Simulation summary

crystal  symmetry  system  functional  remark  result  expt.
BaCaHf₂O₆  P4/mmm, tetragonal  -  DFT-PBEsol  doubtful  hole mass (harmonic mean over directions) 1.226 m_e  -
ordered Sn₀.₇₅Si₀.₂₅  R3m, rhombohedral  -  DFT-PBE  -  density 4.945 g/cm³; mean distance to the nearest neighbour 2.694 Å; lattice constant a 4.493 Å; lattice constant c 22.14 Å; mean distance from the Sn site to its 4 nearest neighbours 2.782 Å  -
Ga₂ScIn₃N₆  C2, monoclinic  -  rSCAN  -  mean electron mass 0.15 electron masses  -
ZrAgZnC2  I-4m2  -  DFT-PBEsol  -  volume 18.4 Å³ per atom  -
ordered Sn₀.₅Ge₀.₅Se  -  atomically thin sheet, +2% uniaxial strain along a shortest lattice vector  DFT-PBE  -  energy relative to the unstrained cell 1.398 meV/atom; uniaxial stress, positive in tension 0.510 N/m  -
Sc₂GaAlO₆  R3, rhombohedral  -  RPBE  -  volume 10.9 Å³ per atom  -
Hg₄SnGeSe₈  C2, monoclinic  -  DFT-PBE  -  shortest distance from Sn to its first shell of neighbours 2.583 Å; longest distance from Sn to its first shell of neighbours 2.584 Å  -
PbSnS₂  Pmc2₁, orthorhombic  -  HSE06@PBE  -  computed band gap 1.28 eV  PbSnS2 (Pnma): optical gap 1.05 eV
Ba₃SrTa₂O₉  P3̄m1, trigonal  +1.6% biaxial strain in the (11-20) plane, other dimensions held  DFT (r2SCAN)  doubtful  hole mass (harmonic mean over directions) 1.905 m_e  -
Nb₅V₂Ni₆  R3̄m, rhombohedral  -  DFT-PBE  -  net moment 0.00 μB per atom  -
MgSn₂O₃  P2₁/m, monoclinic  -1.2% uniaxial strain along [010]  PBE+D3(BJ)  -  volume 17.1 Å³ per atom  -
ZrCd2  I4/mmm  -  DFT-PBEsol  -  energy of formation -0.16 eV per atom  -
Cd2SeTe  Cm  +1% biaxial strain in the (001) plane  DFT-PBEsol  -  mean electron mass 0.05 electron masses  -
RbPb₂PBr₂  P6̄m2, hexagonal  +2% biaxial strain in the (0001) plane  RPBE  -  energy relative to the unstrained cell 3.862 meV/atom; mean in-plane stress, positive in tension 0.839 GPa  -
AlIn₄GaTe₃Se₃  -  atomically thin sheet, -0.75% biaxial strain in its plane  DFT (r2SCAN)  -  mean distance to the nearest neighbour 2.584 Å; height between the outermost atoms 5.515 Å; shortest distance from Ga to its first shell of neighbours 2.511 Å; longest distance from Ga to its first shell of neighbours 2.712 Å  -
Ti₃V₂N₅  R3̄m, rhombohedral  +3% uniaxial strain along [0001]  GFN1-xTB (tight binding)  -  energy relative to the unstrained cell 6.395 meV/atom; uniaxial stress, positive in tension 6.798 GPa  -
CoNiGe2  Pmc21  +1% uniaxial strain along [010]  AM05  -  computed band gap 0.00 eV  -
AlB3Sb2P2  Pmm2  -  hybrid DFT (HSE06)  -  computed band gap 0.00 eV  -
Mg₂AuAg  Fm3̄m, cubic  -3% biaxial strain in the (111) plane  revPBE  -  computed band gap 0.00 eV  -
CuPdOSe  Cm, monoclinic  -  PET-OMat-S (machine-learned potential)  -  volume 14.9 Å³ per atom  -
GeHfCSn  P3m1, trigonal  -  DFT-PBEsol  -  density 8.252 g/cm³; mean distance to the nearest neighbour 2.251 Å; lattice constant a 3.390 Å; lattice constant c 7.721 Å; mean distance from the Hf site to its first shell of neighbours 2.103 Å  -
HfMoSe₅  Pm, monoclinic  at 2.5 GPa  DFT-PBE  -  density of states within about 0.4 eV of the Fermi level 0.417 states/eV per atom  -
SrCeNiO₄  I4mm, tetragonal  -  revTPSS  doubtful  density of states within about 0.2 eV of the Fermi level 0.544 states/eV per atom; spin polarisation near the Fermi level 63.53 %  -
alpha-gallium sesquioxide  -  -  RPBE  -  computed smallest direct gap 3.051 eV  smallest direct gap 5.3 eV (α (corundum))